Calculated properties

PBEsol on rescaled r2SCAN geometries predicts that C migration by the interstitial mechanism in TiSi2 in Fddd (with a the shortest axis and c the longest) (remark: not checked against measurements) has a diffusion barrier along [100] without ZPE correction of 1.05 eV and an activation energy for migration parallel to [100] including r2SCAN zero-point energy of 1.03 eV.